protactinium uranium arsenide (PaUAs4) in Pmma / r2SCAN / volume: 22.0 Å^3/atom